Computed values

Formula & Space group & Theory & Remark & Magnetic moment [μB per atom] \\
\hline
Cu$_2$AuO$_3$ & No. 10 & r2SCAN & the magnetic order is undecided & 0.15 \\